formula; space group; functional; minimum first-shell coordination distance d_min of Te [Å]; first-shell Te bond distance (max.) [Å]
MnSeTe; P21/c; GGA-PBEsol; 2.523; 2.849
Zn6STe5; Cm; GGA-PBE; 2.617; 2.699
Zn3STe2; Cm; GGA-PBE; 2.588; 2.711
FeTeS; P21/c; GGA-PBE; 2.464; 2.742